Calculated properties

Formula	System	Method	Remark	QTAIM charge on O [e]	Approximate partial volume of O [Å³]	Greatest distance moved by a host atom (one of the silicon atoms) [Å]
additional O atom in a-W₃₉Si₂₃N₃₈	in one cell, at the highest saddle of the easiest endless path, with nearby atoms Si 1.70, Si 1.76, Si 1.83, W 2.42 Å away	r2SCAN	a learned potential made the glass	-1.71	10.8	0.47